Computed values

Cs₂NaLaP₂ (P2₁/m) by DFT (r2SCAN) → atomic volume 35.9 A^3/atom